Computed values

Calculations on MoCl$_{5}$ adsorbed on dehydrated a-SiO$_{2}$ with strained, exposed Si sites and a free OH density of 1.4 nm⁻² (molecular adsorption, coverage 0.69 nm⁻²) with r2SCAN+rVV10 (remark: this method missed its lab check; one small patch, and a learned potential made the glass; the surface is metastable, as it has a lower form; at best metastable, as a reacted form is lower in r2SCAN+rVV10) yield an adsorption energy (negative if bound) of -0.96 eV.

With rev-vdW-DF2//r2SCAN+rVV10, we obtain for di-sec-butylamine adsorbed on hydroxylated α-Al2O3(0001), with 15.3 bridging OH per nm² (coverage 0.73 per nm², intact) (remark: not checked against measurements) an adsorption energy (negative if bound) of -0.81 eV.

With vdW-DF2, we obtain for atomic H adsorbed on bare Ni(111) (coverage 1.20 per nm²) (remark: the same calculation in r2SCAN+rVV10 missed its lab check) an adsorption energy (negative if bound) of -2.70 eV and an adsorption energy (against half a free H2 molecule) of -0.25 eV.

With CCSD(T)-corrected RPA+rSE//r2SCAN+rVV10, we obtain for HF on an a-Si$_{3}$N$_{4}$ slab with 4.3 NH$_{2}$ and 4.3 NH per nm² (molecular adsorption, coverage 0.86 nm⁻²) (remark: not checked against measurements; one small patch, and a learned potential made the glass; the surface is metastable, as it has a lower form) an adsorption energy (negative if bound) of -0.83 eV.

With optB88-vdW//rev-vdW-DF2, we obtain for HCHO adsorbed on Mo(111) (remark: the same calculation in rev-vdW-DF2 missed its lab check) an adsorption energy (negative if bound) of -2.19 eV and a formation energy (against CH4(g), H2O(g) and H2(g)) of 0.07 eV.

Calculations on NO on EtCp-precovered Ru(0001) (1.9 EtCp/nm²) (cell cross-section 1.59 nm^2) with r2SCAN+rVV10//rev-vdW-DF2 (remark: the same calculation in rev-vdW-DF2 missed its lab check on clean surfaces) yield an adsorption energy (negative if bound) of -3.00 eV.

Calculations on clean p(2×2) Ge(100) with tilted (buckled) surface dimers and adsorbed SiI$_{4}$ (molecular adsorption, coverage 0.78 nm⁻²) with HSE06-D3//r2SCAN+rVV10 (remark: the same calculation in r2SCAN+rVV10 missed its lab check; partly dissociated, with a bond stretched by over 18%; at best metastable, as a reacted form is lower in r2SCAN+rVV10) yield an adsorption energy (negative if bound) of -2.21 eV.

Calculations on CF4 adsorbed on bare rutile TiO2(110) (coverage 0.87 per nm², intact) with HSE06-D3//r2SCAN+rVV10 (remark: not checked against measurements; depends on the slab's thickness) yield an adsorption energy (negative if bound) of -0.30 eV.

Calculations on SiPh(OMe)3 adsorbed on TiN(111), with a full layer of O in the places of the next N, and H on one O in three (molecular adsorption, coverage 0.62 nm⁻²) with r2SCAN+rVV10 (remark: not checked against measurements; an idealized termination) yield an adsorption energy (negative if bound) of -1.41 eV.

Calculations on N2 adsorbed on bare Ti(0001) (coverage 0.84 per nm², intact) with RPBE (remark: the same calculation in r2SCAN+rVV10 missed its lab check; the slab's magnetism is unchecked) yield an adsorption energy (negative if bound) of -2.96 eV.

Calculations on atomic F adsorbed on hydroxylated monoclinic HfO2(-111), with 2.3 terminal OH, 2.3 bridging OH and 2.3 H2O per nm² (surface concentration 0.76E14 cm-2) with rev-vdW-DF2//r2SCAN+rVV10 (remark: not checked against measurements) yield an adsorption energy (negative if bound) of -2.87 eV and an adsorption energy (against half a free F2 molecule) of -1.69 eV.

Calculations on SiH(NMe2)3 adsorbed on Si(111), with one H on each top Si atom (coverage 0.87 per nm², intact) with HSE06-D3//r2SCAN+rVV10 (remark: not checked against measurements) yield an adsorption energy (negative if bound) of -0.66 eV.

With rev-vdW-DF2, we obtain for CO$_{2}$ on O-precovered Ir(111) (quarter monolayer, fcc hollows, 2×2 periodicity) (molecular adsorption, coverage 0.98 nm⁻²) (remark: not checked against measurements) an adsorption energy (negative if bound) of -0.22 eV.

With r2SCAN+rVV10//rev-vdW-DF2, we obtain for MoOBr$_{2}$ on Si-terminated tetragonal MoSi$_{2}$(112) (remark: the same calculation in rev-vdW-DF2 missed its lab check; some starts fell apart, so it may be short-lived) an adsorption energy (negative if bound) of -4.52 eV and a formation energy (against Mo(s), HBr(g), H2O(g) and H2(g)) of -3.73 eV.

With RPBE-D3//r2SCAN+rVV10, we obtain for aniline adsorbed on hydroxylated wurtzite ZnO(10-10), with 3.0 terminal OH, 3.0 bridging OH and 3.0 H2O per nm² (molecular adsorption, coverage 0.75 nm⁻²) (remark: not checked against measurements) an adsorption energy (negative if bound) of -0.79 eV.

With RPBE-D3//r2SCAN+rVV10, we obtain for atomic F adsorbed on GaAs(100)-(2×2), ending in As dimers with one H each (surface concentration 0.78E14 cm-2) (remark: not checked against measurements; a self-trapped state could be lower; the gap nearly closes, so it's sensitive to the cell and method) an adsorption energy (negative if bound) of -3.17 eV and an adsorption energy (against half a free F2 molecule) of -2.19 eV.

Calculations on Al(CH$_{3}$)Cl$_{2}$ adsorbed on the Al/Co-terminated CoAl(110) surface with r2SCAN+rVV10//rev-vdW-DF2 (remark: the same calculation in rev-vdW-DF2 missed its lab check; some starts fell apart, so it may be short-lived; the slab's lower magnetic state isn't used) yield an adsorption energy (negative if bound) of -1.90 eV and a formation energy (against Al(s), CH4(g), HCl(g) and H2(g)) of -3.44 eV.

Calculations on SiH2(NEt2)2 adsorbed on Si0.5Ge0.5(100)-(2×1), with one Cl on each dimer atom (molecular adsorption, coverage 0.41 nm⁻²) with HSE06-D3//r2SCAN+rVV10 (remark: not checked against measurements; one random arrangement of the alloy) yield an adsorption energy (negative if bound) of -0.57 eV.

Calculations on H$_{2}$ adsorbed on the Co/Si-terminated CoSi$_{2}$(110) surface with r2SCAN+rVV10//rev-vdW-DF2 (remark: the same calculation in rev-vdW-DF2 missed its lab check) yield an adsorption energy (negative if bound) of -0.52 eV.

Calculations on MoOBr adsorbed on Mo/N-terminated β-Mo2N(001) with r2SCAN+rVV10//rev-vdW-DF2 (remark: the same calculation in rev-vdW-DF2 missed its lab check) yield an adsorption energy (negative if bound) of -5.99 eV and a formation energy (against Mo(s), HBr(g), H2O(g) and H2(g)) of -2.79 eV.